## Cr-doped zinc-blende AlN (4.17% of cations replaced), zero stress, one Al46Cr2N48 special quasirandom structure (SQS)
HSE06 on r²SCAN+rVV10 geometries results
remark: this method missed its lab check
calculated E_g (counting any defect levels): 1.9 eV